formula  system  method  remark  lattice thermal conductivity at 300 K (free paths limited by boundaries to 20 nm) [W/(m K)]  lattice thermal conductivity at 300 K (free paths limited by boundaries to 100 nm) [W/(m K)]  lattice thermal conductivity at 300 K (free paths limited by boundaries to 1000 nm) [W/(m K)]
diamond (carbon)  N substitutional (NC), charge-neutral paramagnetic centers with 1 unpaired electron, N_def = 1×10^20 cm^-3  PBEsol (partly with r²SCAN force constants) + T-matrix and Boltzmann transport  the same calculation in r2SCAN missed its lab check; leaves out scattering by the defect's spin or reorientation; from a small supercell, whose images affect the defect strongly  70.9  223  569